DFT results

Q: What does r²SCAN+rVV10 give for a film of fluorite ThO2 (110) on orthorhombic BaSiN2 (010)?
A: The separation work is 0.829 J m-2, the smallest cross-interface atomic separation is 2.67 Å and the interface dipole potential is 0.903 eV.

Task: estimate the r²SCAN+rVV10 result for a film of cubic TiN (100) on cubic Rb2PtCl6 (100) (remark: this method failed a lab check: work of separation).
Answer: separation work 0.334 J m-2

Q: What does r²SCAN+rVV10 give for a film of CsCl-type YbPd (111) on hexagonal BN (0001) (remark: this method failed a lab check: work of separation)?
A: The separation work is 0.490 J m-2.

Task: estimate the r²SCAN+rVV10 with HSE06 band edges result for a cubic ErNiSb (110)/orthorhombic MgB7 (011) stack (remark: 4f levels left out).
Answer: E_v(ErNiSb) - E_v(MgB7) 0.762 eV and E_c(ErNiSb) - E_c(MgB7) -0.994 eV

Task: estimate the r²SCAN+rVV10 result for Fd-3m YPt2(100) on Fm-3m ZrC(100).
Answer: separation work 2.61 J m-2, smallest cross-interface atomic separation 2.09 Å and work function difference (YPt2 minus ZrC) 0.519 eV

Task: estimate the r²SCAN+rVV10 with HSE06 band edges result for P21/m MoTe2(001) on P63mc AlN(0001)A (remark: this method failed a lab check: a barrier's change between two metals on one substrate).
Answer: barrier height Φ_Bn 2.15 eV and barrier height Φ_Bp 3.49 eV

Task: estimate the HSE06 with r²SCAN's spin-orbit shift result for a bilayer with YOBr on top of In2Se3-down.
Answer: theoretical bandgap of In2Se3-down 1.50 eV and theoretical bandgap of YOBr 5.89 eV

Task: estimate the DFT (r2SCAN) result for tetragonal thallium indium telluride (space group I4/mcm).
Answer: density 6.99 g/cm3, decomposition energy (negative if stable) -72 meV/atom and E_coh 2.75 eV per atom